At the DFT-PBEsol level, grain boundary diffusion of Re along the Σ5 (310)[001] symmetric tilt grain boundary in fcc Ir (remark: the same calculation in r2SCAN missed its lab check) shows a migration barrier of the pair of substitutional Re and a vacancy on Ir sites (along [001]) of 1.69 eV, a migration barrier of the pair of substitutional Re and a vacancy on Ir sites (along [1-30]) of 2.10 eV and a migration barrier of the Re interstitial or interstitialcy (along [001]) of 0.82 eV.